Computed values

When a (0 1 0)-oriented Ag₂CrGaF₈ surface [Cmmm, No. 65] (3.8 Å thick) is calculated with PBEsol, the largest local magnetic moment (spin contribution) is 2.506 Bohr magnetons. We ran MACE-MPA-0 (machine-learned potential) on Ti2VNb2Cr2 [C2/m] and found that its B0 is 157 GPa.